Computed values

## Ta2AsP (Imm2), Se substituting for P, 20% Se
PBE results
a: 3.391 Å
b-axis length: 3.437 Å
c lattice constant: 11.62 Å
average distance from the impurity site to the 6 nearest atoms: 2.620 Å
change in cell volume per atom: 1.071 %

## ordered Ga0.5Al0.5N (P3m1), biaxially strained by -2% in the (0001) plane
PBEsol results
a: 3.083 Å
c lattice constant: 5.147 Å

## BaSrTi2O6 (Pm)
PBEsol results
a: 3.961 Å
b-axis length: 3.931 Å
c lattice constant: 7.912 Å
conventional-cell β: 90.14 degrees

## BiSbTe3 (P3m1)
r2SCAN+D3(BJ) results
a: 4.337 Å
c lattice constant: 31.11 Å

## NbV3O8 (C2/m), Ru_Nb, 1/4 substitution
PBEsol results
a: 9.200 Å
b-axis length: 5.703 Å
c lattice constant: 4.608 Å
average distance from the impurity site to the 6 nearest atoms: 1.995 Å
change in cell volume per atom: -1.139 %

## HfSi2N4 (Cc)
PBE results
a: 6.270 Å
b-axis length: 9.691 Å
c lattice constant: 5.725 Å
conventional-cell β: 118.6 degrees

## Sc5InN6 (C2/m)
PBEsol results
a: 16.48 Å
b-axis length: 3.188 Å
c lattice constant: 5.507 Å

## Mg4InSb (R-3m)
PBEsol results
a: 4.767 Å
c lattice constant: 23.59 Å
mass density: 3.583 g/cm3
mean NN distance: 2.850 Å
minimum interatomic distance: 2.789 Å